{"compound": "KPa4Sb5", "space_group": "R-3m", "method": "GGA-PBE", "cell volume per atom [Å³/atom]": 31.9}
{"compound": "cubic CsSrCl3", "method": "r²SCAN", "density ρ [g cm⁻³]": 2.98, "ΔE vs. competing phases [meV atom⁻¹]": 14, "cohesive energy per atom [eV per atom]": 3.89}